Simulation summary

crystal & space group & theory & bulk modulus B$_{0}$ [GPa] \\
\hline
Ni$_{4}$Pd$_{2}$Co$_{3}$Fe$_{3}$ & Cm, no. 8 & SevenNet-l3i5 (machine-learned potential) & 180 \\